Computed values

* CdCu2SiS2Se2 (No. 5), Tl(Cd) center, 1/4 substitution: r2SCAN theoretical electronic gap between occupied and empty levels 0.000 eV
* Ga3In5As4Sb4 (No. 1): WC theoretical electronic gap between occupied and empty levels 0.000 eV
* zircon-type VLuO4, Pd(V) center, 1/6 substitution: PBE0 theoretical electronic gap between occupied and empty levels 2.755 eV, net spin magnetisation per cell 1 Bohr magnetons, max. atomic spin moment ms 0.282 Bohr magnetons
* Bi2MnSe4 (No. 141), Se(Bi)^× center, calculated in a cell of 28 atoms: RS-DDH theoretical electronic gap between occupied and empty levels 0.148 eV, max. atomic spin moment ms 4.351 Bohr magnetons
* Zn2CdMgO4 (No. 82), As(O) center, 1/16 substitution: PBEsol theoretical electronic gap between occupied and empty levels 0.000 eV
* Cs2LiBi (Cmcm), Sn substituting for Bi, 1 in 8: LDA theoretical electronic gap between occupied and empty levels 0.000 eV
* SnZnAg2S2Te2 (No. 42): PBEsol+D3(BJ) theoretical electronic gap between occupied and empty levels 0.000 eV
* GeCu2O4 (No. 15), Zn(Ge) center, 1/4 substitution: HSE03 theoretical electronic gap between occupied and empty levels 0.241 eV, net spin magnetisation per cell 2 Bohr magnetons, max. atomic spin moment ms 0.752 Bohr magnetons
* NiBa3O4 (No. 167), Rb(Ba) center, 1/12 substitution: RS-DDH theoretical electronic gap between occupied and empty levels 1.080 eV, net spin magnetisation per cell 9 Bohr magnetons, max. atomic spin moment ms 1.817 Bohr magnetons
* CuK3C4N4 (No. 161), V(N)^× center (site 1 of 2), calculated in a cell of 24 atoms: PBEsol theoretical electronic gap between occupied and empty levels 0.870 eV
* In2S2Se, Sb(Se) center in a sheet, 25% Sb-doped: PBEsol+D3(BJ) theoretical electronic gap between occupied and empty levels 0.000 eV
* In6AlAs6Sb (Cm), Sn substituting for As (site 2 of 6), 1 in 18: LDA theoretical electronic gap between occupied and empty levels 0.000 eV
* CdIn2O4 (I41/amd), Ge substituting for Cd, 1 in 4: optPBE-vdW theoretical electronic gap between occupied and empty levels 0.393 eV
* Ge3Si (No. 26), V(Si)^× center, calculated in a cell of 32 atoms: MS1 theoretical electronic gap between occupied and empty levels 0.000 eV
* alpha-HgS, C(S) center, 1/12 substitution: HSE06+D3(BJ) theoretical electronic gap between occupied and empty levels 0.925 eV
* Ge5Si7 (P2), neutral Si vacancy (site 2 of 5), 48-atom cell: WC theoretical electronic gap between occupied and empty levels 0.000 eV